First-principles data

formula & case & theory & remark & result \\
\hline
amorphous In-Ga-Zn oxide (In:Ga:Zn = 4:1:1) & In atom (bonded to 6 O; 3.90 Å from the defect) at an O vacancy (charge 0; the missing O was bonded to 2 In and 1 Ga; nearest metals In at 1.3 Å, In at 1.9 Å, Ga at 2.6 Å, Zn at 3.1 Å and In at 3.9 Å) & DFT-r2SCAN & such values missed their lab check, which had only other elements; a learned potential made the glass & C_Q (e²qQ/h) of ¹¹⁵In 200 MHz; EFG asymmetry parameter η 0.38 \\
amorphous In-Zn oxide (In:Zn = 1:3) & In atom (bonded to 6 O at 2.11 to 2.55 Å), defect-free, quenched sample 7 & HSE06 on r2SCAN geometries & such values missed their lab check, which had only other elements; a learned potential made the glass & C_Q (e²qQ/h) of ¹¹⁵In 324 MHz \\
amorphous InGaZnO4 (cooled at 3 K/ps) & In atom (bonded to 5 O at 2.08 to 2.23 Å), defect-free, quenched sample 6 & DFT-r2SCAN & such values missed their lab check, which had only other elements; a learned potential made the glass & C_Q (e²qQ/h) of ¹¹⁵In -248 MHz; EFG asymmetry parameter η 0.57 \\
a-InGaO (In:Ga = 2:1) & In atom (bonded to 6 O at 2.16 to 2.39 Å), quenched sample no. 8, free of defects & HSE06 on r2SCAN geometries & such values missed their lab check, which had only other elements; a learned potential made the glass & C_Q (e²qQ/h) of ¹¹⁵In 197 MHz \\
a-InZnO (In:Zn = 5:1) & In atom (bonded to 5 O at 2.07 to 2.49 Å), quenched sample no. 6, free of defects & HSE06 on r2SCAN geometries & such values missed their lab check, which had only other elements; a learned potential made the glass & C_Q (e²qQ/h) of ¹¹⁵In 214 MHz \\
In2O3 (amorphous) & In atom (bonded to 5 O and 2 H; to 6 O without the defect; 2.02 Å from the defect) at an O vacancy holding two H (charge 0; as two H on metals; the missing O was bonded to 4 In; nearest metals In at 2.0 Å, In at 2.2 Å, In at 2.3 Å, In at 2.4 Å and In at 3.3 Å) & LAK on r2SCAN geometries & such values missed their lab check, which had only other elements; a learned potential made the glass & C_Q (e²qQ/h) of ¹¹⁵In -94 MHz \\
amorphous mixed oxide of indium, gallium and zinc in the atomic proportions 1:2:1 & In atom (with a share of the trapped electrons; neighbours O at 2.08, 2.17, 2.29 and 2.38 Å; nearest metal Ga at 2.71 Å; 4.93 Å from the defect) at interstitial H (charge -1; as a hydroxyl; nearest metals Ga at 2.4 Å, Ga at 2.5 Å, In at 3.1 Å, Ga at 3.3 Å and Ga at 3.3 Å) & HSE06 on r2SCAN geometries & such values missed their lab check, which had only other elements; a learned potential made the glass; metals trap two of the electrons, and in HSE06 such forms are almost never as stable as charge +1; includes a lasting rearrangement of the glass & C_Q (e²qQ/h) of ¹¹⁵In -296 MHz; EFG asymmetry parameter η 0.60 \\
a-InZnO (In:Zn = 2:1) & In atom (bonded to 6 O; 3.85 Å from the defect) at interstitial H (charge -1; as a hydroxyl; nearest metals In at 2.4 Å, In at 2.7 Å, In at 2.7 Å, In at 3.3 Å and In at 3.4 Å) & DFT-r2SCAN & such values missed their lab check, which had only other elements; a learned potential made the glass; it may ionize in a larger cell; metals trap two of the electrons, and in HSE06 such forms are almost never as stable as charge +1; the sign means little, as η is near 1 & C_Q (e²qQ/h) of ¹¹⁵In -178 MHz; EFG asymmetry parameter η 0.94 \\
amorphous mixed oxide of indium, gallium and zinc in the atomic proportions 2:1:3 & In atom (bonded to 5 O; to 6 O without the defect; 2.66 Å from the defect) at an O vacancy (charge +2; the missing O was bonded to 2 In and 1 Zn; nearest metals Zn at 2.4 Å, Zn at 2.6 Å, In at 2.7 Å, In at 3.0 Å and In at 3.1 Å) & LAK on r2SCAN geometries & such values missed their lab check, which had only other elements; a learned potential made the glass & C_Q (e²qQ/h) of ¹¹⁵In 302 MHz \\
amorphous mixed oxide of indium, gallium and zinc in the atomic proportions 1:4:1 & In atom (bonded to 5 O and 1 H; to 6 O without the defect; 2.30 Å from the defect) at an O vacancy holding one H (charge +1; as H on metal; the missing O was bonded to 1 In, 2 Ga and 1 Zn; nearest metals Ga at 1.8 Å, In at 2.3 Å, Ga at 2.8 Å, Zn at 2.9 Å and Zn at 3.2 Å) & DFT-r2SCAN & such values missed their lab check, which had only other elements; a learned potential made the glass & C_Q (e²qQ/h) of ¹¹⁵In -320 MHz; EFG asymmetry parameter η 0.49 \\
amorphous mixed oxide of indium, gallium and zinc in the atomic proportions 10:1:1 & In atom (bonded to 4 O at 2.06 to 2.15 Å), quenched sample no. 6, free of defects & DFT-r2SCAN & such values missed their lab check, which had only other elements; a learned potential made the glass & C_Q (e²qQ/h) of ¹¹⁵In 308 MHz; EFG asymmetry parameter η 0.36 \\
amorphous mixed oxide of indium, gallium and zinc in the atomic proportions 2:1:1 & In atom (bonded to 6 O; 4.00 Å from the defect) at interstitial H (charge -1; as a hydroxyl; nearest metals Zn at 2.6 Å, Ga at 2.7 Å, In at 2.7 Å, In at 2.7 Å and Zn at 3.1 Å) & HSE06 on r2SCAN geometries & such values missed their lab check, which had only other elements; a learned potential made the glass; it may ionize in a larger cell; metals trap two of the electrons, and in HSE06 such forms are almost never as stable as charge +1 & C_Q (e²qQ/h) of ¹¹⁵In -102 MHz \\
amorphous mixed oxide of indium, gallium and zinc in the atomic proportions 3:1:2 & In atom (neighbours O at 2.11, 2.13, 2.16, 2.22, 2.33 and 2.39 Å; nearest metal Ga at 2.90 Å; 3.64 Å from the defect) at an O vacancy (charge +2; the missing O was bonded to 1 In, 2 Ga and 1 Zn; nearest metals Zn at 2.2 Å, Ga at 2.3 Å, Ga at 2.4 Å, In at 2.5 Å and Zn at 3.4 Å) & DFT-r2SCAN & such values missed their lab check, which had only other elements; a learned potential made the glass; the sign means little, as η is near 1 & C_Q (e²qQ/h) of ¹¹⁵In -188 MHz; EFG asymmetry parameter η 0.95 \\
a-InZnO (In:Zn = 1:5) & In atom (bonded to 5 O; to 6 O without the defect; 3.78 Å from the defect) at interstitial H (charge -1; as a hydroxyl; nearest metals Zn at 2.3 Å, Zn at 2.3 Å, Zn at 2.6 Å, In at 2.6 Å and In at 2.6 Å) & LAK on r2SCAN geometries & such values missed their lab check, which had only other elements; a learned potential made the glass; metals trap two of the electrons, and in HSE06 such forms are almost never as stable as charge +1 & C_Q (e²qQ/h) of ¹¹⁵In 250 MHz \\
amorphous mixed oxide of indium, gallium and zinc in the atomic proportions 3:1:1 & In atom (with a share of the trapped electrons; neighbours O at 2.16, 2.18, 2.31 and 2.57 Å; nearest metal Zn at 2.68 Å; 2.62 Å from the defect) at an O vacancy holding one H (charge -1; as H on metal; the missing O was bonded to 2 In and 2 Zn; nearest metals Zn at 1.8 Å, Zn at 1.9 Å, In at 2.1 Å, In at 2.6 Å and Zn at 3.7 Å) & DFT-r2SCAN & such values missed their lab check, which had only other elements; a learned potential made the glass; it may ionize in a larger cell; metals trap two of the electrons, and in HSE06 such forms are almost never as stable as charge +1 & C_Q (e²qQ/h) of ¹¹⁵In -275 MHz; EFG asymmetry parameter η 0.69 \\
a-InGaO (In:Ga = 3:1) & In atom (bonded to 5 O; to 6 O without the defect; 2.57 Å from the defect) at an O vacancy holding one H (charge -1; as H on metal; the missing O was bonded to 2 In and 2 Ga; nearest metals Ga at 1.8 Å, In at 2.3 Å, In at 2.6 Å, Ga at 3.4 Å and Ga at 3.5 Å) & HSE06 on r2SCAN geometries & such values missed their lab check, which had only other elements; a learned potential made the glass; the structure isn't a minimum in HSE06; it may ionize in a larger cell; metals trap two of the electrons, and in HSE06 such forms are almost never as stable as charge +1; includes a lasting rearrangement of the glass; the sign means little, as η is near 1 & C_Q (e²qQ/h) of ¹¹⁵In 223 MHz \\